First-principles data

Q: What does LAK on r2SCAN geometries give for an In atom (neighbours O at 2.09, 2.14, 2.14, 2.18 and 2.24 Å; nearest metal In at 3.05 Å; 2.13 Å from the defect) at an O vacancy (charge +2; the missing O was bonded to 2 In and 1 Ga; nearest metals In at 2.1 Å, Ga at 2.5 Å, In at 2.6 Å, In at 3.2 Å and In at 3.3 Å) in amorphous oxide of In and Ga in the atomic ratio 1:1 (remark: such values missed their lab check, which had only other elements; a learned potential made the glass; includes a lasting rearrangement of the glass)?
A: The quadrupole coupling C_Q of ¹¹⁵In is 237 MHz and the field-gradient asymmetry η is 0.20.

Task: estimate the DFT (r2SCAN) result for an O atom (bonded to 2 Ga and 1 Zn; 2.66 Å from the defect) at interstitial H (charge -1; as H on metal; nearest metals Ga at 1.7 Å, Ga at 1.7 Å, Ga at 2.8 Å, Ga at 3.1 Å and Zn at 3.3 Å) in amorphous In-Ga-Zn-O (In:Ga:Zn = 2:1:1) (remark: not checked against measurements; a learned potential made the glass; usually not the lowest form at this charge; without the cell's charged background, about 0.2 eV higher per unit of positive charge; with the core hole its sign may differ).
Answer: initial-state O 1s binding-energy shift (relative to its element's mean in the defect-free film) -0.19 eV and initial-state O 1s binding-energy shift (relative to the same atom without the defect) 0.15 eV

Task: estimate the r2SCAN+rVV10 result for a pseudomorphic Al film on Ag(100).
Answer: biaxial misfit strain (positive if stretched) (against its own fcc (100)) 2.2 %

Q: What does RPBE give for S_Si at the coherent C54-TiSi2(001)/O-terminated SiO2(0001) (α-quartz) interface (interfacial area of 0.59 nm² per solute, 1:1 surface-cell matching, rotated 0.1°, strains of -2.9% and -3.4% applied to SiO2, a the shortest and c the longest lattice axis) (remark: not checked against measurements; an idealized interface, with no sites tried inside the SiO2)?
A: The segregation energy from a substitutional site in bulk TiSi2 (negative if bound) (most stable site) is -0.87 eV.

Q: What does DFT (r2SCAN) give for substitutional H on an O site (H_O) in low-density amorphous InGaZnO4 (5.53 g/cm³) (H bound to Zn/In at 1.82/1.85 Å, q = 0, no O closer to H than the one at 2.33 Å) (remark: a learned potential made the glass)?
A: The Bader charge of H is -0.41 e.

Task: estimate the r2SCAN+rVV10 result for H⁺ bound to O at the 180° (010) domain wall in orthorhombic Pca2_1 ZrO2 (no sign change of the tetragonal X2⁻ mode, polar layers in register, net charge +1, defect at fractional position (0.25, 0.25, 0.25) of the nonpolar parent, O site with CN = 4, wall area 54 Å² per defect, wall migration by the shift-inside path (O stays in its cation tetrahedron)) (remark: not checked against measurements).
Answer: barrier for the same area of wall without the defect 0.096 eV

Q: What does PBE0-D3(BJ) on r2SCAN+rVV10 geometries give for the reaction Al-O + HCl → Al-Cl + H-O of one molecule with one Al-O bond in amorphous Al2O3 (at one 1.77 Å bond picked for a low transition state, with the attacked Al bonded to 4 O, and the leaving O to 3 Al at angles of 91° and 138° to the bond) (remark: a learned potential made the glass; the molecule falls apart with next to no barrier; the attacked bond doesn't fully break)?
A: The calculated gap of the cell at Γ (in the product) is 6.34 eV.

Q: What does binary-encounter-Bethe (BEB) theory on Hartree-Fock orbitals with an ωB97M-V threshold give for gaseous IrCp(C2Me2) (name: (2-butyne)(cyclopentadienyl)iridium) (remark: not checked against measurements; Hartree-Fock's electronic state may differ from DFT's)?
A: The total electron-impact ionization cross section at 8 eV is 0.111 Å², the total electron-impact ionization cross section at 10 eV is 0.923 Å², the total electron-impact ionization cross section at 12 eV is 2.51 Å², the total electron-impact ionization cross section at 15 eV is 5.21 Å², the total electron-impact ionization cross section at 20 eV is 10.8 Å² and the total electron-impact ionization cross section at 30 eV is 18.9 Å².

Task: estimate the r2SCAN-D4//PBE0-D3(BJ) result for the gas-phase reaction Hf(nPr)Cl3 → HfHCl3 + propene (remark: not checked against measurements).
Answer: reaction enthalpy at 298 K 134.4 kJ/mol

Q: What does DFT (PBEsol) give for polar orthorhombic (Pca21) ZrO2 with Dy on 6.25% of the cation sites and compensating vacancies on 1.56% of the O sites (stress-free, one quasi-random Zr30Dy2O63 cell, uniform polarization reversal through the tetragonal structure) (remark: not checked against measurements)?
A: The switching barrier is 30.8 meV per formula unit, the energy of the reversed state relative to the start, with the dopants left in place is 14.2 meV per formula unit and the spontaneous polarization (half the charge switched along c) is 48.8 μC/cm².

Q: What does RPBE give for D022 NbPd3 (I4/mmm) (remark: not checked against measurements)?
A: The Fermi surface area summed over both spins is 22.5 Å⁻², the mean Fermi velocity is 5.12 ×10⁵ m/s and the density of states at the Fermi level is 0.516 states/(eV atom).

Q: What does harmonic transition-state theory on optB88-vdW//rev-vdW-DF2 give for O–O bond cleavage (O2* → 2 O*) on Ru(0001) at a Cp precoverage of 1.9 per nm² (lateral cell area: 1.59 nm²) (remark: the same calculation in rev-vdW-DF2 missed its lab check on clean surfaces' barriers; an adsorbed state may be short-lived; the saddle is mainly another motion than the bond's breaking)?
A: The log10 of the forward rate constant in s⁻¹ (200 °C) is 10.6, the log10 of the forward rate constant in s⁻¹ (300 °C) is 10.9 and the log10 of the forward rate constant in s⁻¹ (400 °C) is 11.1.

Task: estimate the r2SCAN+rVV10 result for a C atom (bonded to O and W, and to O of the surface) of intact adsorbed W(CO)6 on surface-hydroxylated m-HfO2(-111) (2.3 OH_t and 2.3 OH_br per nm²) (at a coverage of 0.76/nm²) (remark: a bond of the surface opens).
Answer: bond length C-O 1.28 Å, bond length C-W 2.21 Å, bond length C-O (to the surface) 1.32 Å and height above the adsorbate-free surface's top heavy atom 0.5 Å

Q: What does HSE06 (relaxed in HSE06) give for the O-site F dopant in amorphous InGaZnO (In/Ga/Zn = 4/2/3) (O site with Ga, Zn and In neighbors at 1.80, 1.89 and 2.14 Å in the pristine host, Fermi level at the CBM, relative to ½F2 and ½O2) (remark: a learned potential made the glass; not checked against measurements; one site in one model; the ion has left its site, so it's more like an interstitial near a neutral vacancy)?
A: The formation energy (charge -1) is 0.65 eV.

Q: What does HSE06 ΔSCF give for a Si atom (bonded to 4 O at 1.61 to 1.64 Å; 5.6 Å from the defect's centre; 5.3 Å into the amorphous SiO2 from the interface) at interstitial H (charge -1; 3.0 Å into the amorphous SiO2 from the interface) in a stack of a-HfO2-coated a-SiO2 (remark: atoms' shifts narrowly missed their lab check; one small model of the interface; includes a wider rearrangement of the stack; the frozen core made Si's shifts 12% too large in test molecules)?
A: The core-level Si 2p binding-energy shift (relative to the mean line inside the amorphous SiO2 without the defect) is 0.03 eV.

Q: What does r2SCAN + Boltzmann transport with a constant mean free path give for Mg1 Y1 Zn1 (P-62m) (crystal structure from r2SCAN) (remark: not checked against measurements)?
A: The transverse orbital magnetoresistance Δρ/ρ (averaged over three axes, with field times mean free path at 100 T nm) is 2.8 %, the transverse orbital magnetoresistance Δρ/ρ (averaged over three axes, with field times mean free path at 1000 T nm) is 60 %, the longitudinal orbital magnetoresistance Δρ/ρ (averaged over three axes, with field times mean free path at 100 T nm) is 1.4 % and the longitudinal orbital magnetoresistance Δρ/ρ (averaged over three axes, with field times mean free path at 1000 T nm) is 27 %.

Task: estimate the hybrid DFT (HSE06) result for interstitial F in a stack of amorphous HfO2 between Ti3AlC(001) electrodes (1.7 Å from the electrode's outer plane at interface 1, 7.2×10¹³ per cm²) (remark: one site in one model; includes a false magnetism of the electrode; only its sign was checked against measurements).
Answer: shift of the electron barrier (positive if the effective work function rises) -0.02 eV

Q: What does optB88-vdW//rev-vdW-DF2 give for BH* → B* + H* on Mo(110) (remark: not checked against measurements)?
A: The reaction energy (each species adsorbed separately) is 0.00 eV.

Q: What does PBEsol on rescaled r2SCAN geometries give for a freestanding (111) thin film (t = 0.47 nm) of silver (Fm-3m) (2-atomic-layer film with current flowing along [1-21] at 300 K) (remark: not checked against measurements)?
A: The ballistic conductance per width is 5.74 G₀/nm, the ballistic conductance per cross-sectional area is 0.950 ×10¹⁵ S/m², the ratio to the bulk's ballistic conductance per area is 1.07 and the ratio to the bulk's conductivity (at the same constant relaxation time) is 1.05.

Q: What does LAK + a wind-force scattering model give for the vacancy-mediated Al self-diffusion jump in Al1 Mo3 (Pm-3n) (4.28 Å hop along (0.5, 0.5, 0.5) in fractional coordinates) (remark: the same calculation in r2SCAN missed its lab check; the scattering model may not suit this case; its sign is often wrong in transition metals)?
A: The electron-wind coefficient K, the wind's effective charge times the resistivity (negative if pushed along the electron flow) (current along the jump) is 159 μΩ cm.

Task: estimate the DFT (r2SCAN) result for an O atom (bonded to 1 In and 3 Zn at 1.95 to 2.27 Å) in amorphous In-Ga-Zn-O (In:Ga:Zn = 1:1:4) (melt-quench model no. 1, without defects) (remark: such values missed their lab check; a learned potential made the glass).
Answer: quadrupole coupling C_Q of ¹⁷O -1.93 MHz and field-gradient asymmetry η 0.49

Q: What does r2SCAN+rVV10//rev-vdW-DF2 give for the elementary step HCO* → CH* + O* on the N-terminated (10-11) surface of ε-phase TaN (remark: the same calculation in rev-vdW-DF2 missed its lab check)?
A: The activation barrier from the adsorbed reactant is 1.26 eV.

Q: What does DD-RSH-CAM give for Sb_Zr in ordered Hf0.5Zr0.5O2 (P2_1) (ordered alloy) (remark: this method missed its lab check)?
A: The highest stable charge is 1 e and the lowest stable charge is -1 e.

Q: What does r2SCAN on r2SCAN+rVV10 geometries give for the adsorbed product of the step O-H* + O-Si(OEt)3* → (O)2Si(OEt)2* + EtOH (earlier: Si(OEt)4 binds at O-H and loses OEt as EtOH) on a-SiO2 (4.1 OH/nm²) (at a coverage of 0.69/nm²) (remark: one small patch, and a learned potential made the glass; the surface is metastable, as it has a lower form; the product may have lower forms)?
A: The shift of the vacuum level by the adsorbate (relative to the adsorbate-free surface) is -0.38 eV.